## the aqueous equilibrium [Cu(SO4)(H2O)5] + SO4²⁻ ⇌ [Cu(SO4)2(H2O)4]²⁻ + H2O, ligand, in any protonation state: sulfate
r²SCAN-D4/SMD//B3LYP-D4 with no outer waters results
remark: the same calculation in ωB97M-V/SMD missed its lab check; the method's mean absolute error on like measurements is 8.8 log units
base-10 logarithm of the binding constant K at 25 °C: 9.9

## gas-phase dissociative electron attachment e⁻ + MoCl(OEt) → Mo(OEt) + Cl⁻
PBE0-D3(BJ)//ωB97X-D3(BJ) results
remark: not checked against measurements
thermodynamic threshold energy at 0 K: 0.78 eV

## W [Im-3m], slip by [001] on (100)
LDA on r²SCAN geometries results
remark: not checked against measurements
unstable stacking fault energy γ_usf with relaxation only normal to the slip plane: 3816 mJ/m²

## cyclo[CH(SiH2)CHCHCHCH](ads) on RhSi(011) (Si-terminated, MnP prototype, b < a < c)
RPBE//rev-vdW-DF2 results
remark: the same calculation in rev-vdW-DF2 missed its lab check
formation energy taking SiH4(g), CH4(g) and H2(g) as reference states: 5.61 eV

## a-Si3N4 with 4.3 NH2/nm² and 4.3 NH/nm², reaction NH2* + benzotriazole → C6H4N3* + NH3, 1.16 nm² cell, gas at 10 Pa
transition-state theory on optB88-vdW//r²SCAN+rVV10 results
remark: r2SCAN+rVV10 missed its lab check on sticking probabilities; its edge-sharing tetrahedra may be unusually reactive; one patch of a glass that a learned potential made; the saddle may be that of another motion; the slab has a lower form
Arrhenius activation energy E_a with the adsorbed state as initial state, T = 250 °C: 1.16 eV
log10 k_fwd (k_fwd in s⁻¹, adsorbed reactant) at 250 °C: 1.7
log10 of the back-reaction rate constant in s⁻¹ at 250 °C: 4.3
base-10 logarithm of the reactive sticking coefficient, 250 °C: -5.0

## gaseous ZrCl3(O2CH)⁺, doublet, cation of: trichloro(formato)zirconium
ωB97X-D3(BJ) results
E_ZPE: 0.755 eV
harmonic frequency of the softest vibrational mode: 43 cm-1
max. harmonic vib. freq.: 3167 cm-1

## O vacancy near the interface of a-Al2O3 on In2O3(001) in the bixbyite (Ia-3) structure, 5.2 Å into the amorphous Al2O3 from interface 1, total charge 0, reaction: the O vacancy + H2 → 2 H on its cations
r²SCAN+rVV10 results
remark: one path at one site in one model; not checked against measurements
E_a,fwd: 0.81 eV
back-reaction barrier, E_b,rev: 2.30 eV
total-energy change from initial to final state: -1.49 eV

## amorphous In-Ga-Zn oxide (In:Ga:Zn = 2:3:1), In atom (bonded to 5 O; 3.86 Å from the defect) at an O vacancy (charge +2; the missing O was bonded to 2 In, 1 Ga and 1 Zn; nearest metals Ga at 1.7 Å, Zn at 2.1 Å, In at 2.4 Å, In at 2.5 Å and In at 3.5 Å)
LAK on r²SCAN geometries results
remark: such values missed their lab check, which had only other elements; a learned potential made the glass; includes a lasting rearrangement of the glass
¹¹⁵In C_Q: 315 MHz

## 2H-MoTe2 (P63/mmc) with Nb on 3.12% of the Mo sites (4.1×10²⁰ cm⁻³), bulk layered crystal, periodic array of neutral dopants, at the undoped r2SCAN+rVV10 lattice, no spin-orbit coupling
r²SCAN on r²SCAN+rVV10 geometries results
remark: not checked against measurements
Fermi level position below the VBM in a rigid-band model of the undoped host with the same number of holes: 0.121 eV
g(E_F) of the undoped host in the rigid-band model at equal hole concentration: 7.3e+21 per eV per cm³

## amorphous InGaZnO4 quenched at 270 K/ps, O atom (bonded to 1 In, 2 Ga and 1 Zn at 1.86 to 2.20 Å), defect-free, quenched sample 7
LAK on r²SCAN geometries results
remark: such values missed their lab check; a learned potential made the glass; the sign means little, as η is near 1
NQCC C_Q for ¹⁷O: 1.60 MHz

## hydrogenated a-SiC containing 42 atom % H (Si40C44H60 supercell), reaction Si-C + H2 → Si-H + H-C of one molecule with one Si-C bond, at one 1.89 Å bond picked as typical, with the attacked Si bonded to 4 C, and the leaving C to 2 H and 2 Si at angles of 105°, 107° and 115° to the bond
PBE0-D3(BJ) on r²SCAN+rVV10 geometries results
remark: the same calculation in r2SCAN+rVV10 missed its lab check on reaction energies; the glass is a bond-switching model
energy of reaction from the separated gas molecule and glass, negative when energetically favored: 0.42 eV

## gas-phase dissociative ionization e⁻ + Zr(tBu)Cl3 → Zr(tBu)Cl2⁺ + Cl + 2 e⁻
ωB97M-V//ωB97X-D3(BJ) results
remark: not checked against measurements
thermodynamic threshold energy at 0 K: 11.61 eV

## Si-N cleavage reaction in silicon nitride wet etching by aqueous OH⁻ (model cluster Si(OH)3-NHSiH3), 3 further explicit waters, etchant at 1 mol/L, associative path
ωB97M-V/C-PCM//B3LYP-D4 results
remark: this method missed its lab check; the change with temperature is unreliable; ωB97M-V's Si-N barriers are far below those from measured etch rates
log10(k_Eyring/s⁻¹) per bond at 80 °C with 1 mol/L etchant: 3.9

## beta-Ga2O3 [C2/m, No. 12], arsenic-for-oxygen substitution (AsO), on the O site with 4 Ga neighbours at a mean 2.01 Å, net spin 1 μB at charge +4 and 0 μB at charge +3
HSE06 results
remark: it has rearranged away from the named sites; one charge is never the lowest (negative U); an unsure charge correction
mass-weighted atomic displacement between the relaxed +4 and +3 charge states: 6.91 amu^½ Å
largest atom displacement on changing charge state, +4/+3: 0.70 Å

## gas-phase reaction SiH(NMe2)3 + H2O → Si(NMe2)3(OH) + H2
transition-state theory on CCSD(T)//PBE0-D3(BJ) results
remark: not checked against measurements; the barrier from the reactants' complex may be much higher
lg(k′/s⁻¹) at 200 °C and 100 Pa coreactant partial pressure, pseudo-first-order: -15.1
lg(k′/s⁻¹) at 300 °C and 100 Pa coreactant partial pressure, pseudo-first-order: -12.1
lg(k′/s⁻¹) at 400 °C and 100 Pa coreactant partial pressure, pseudo-first-order: -10.0

## cubic CoSi (301) [P2_13, No. 198], outer planes as cut: Co/Co/Co/Co at depths of 0.0/0.2/0.3/0.5 Å
r²SCAN+rVV10//rev-vdW-DF2 results
remark: not checked against measurements
work function Φ: 4.43 eV
experiment: CoSi (P213): work function = 4.87 eV (polycrystal)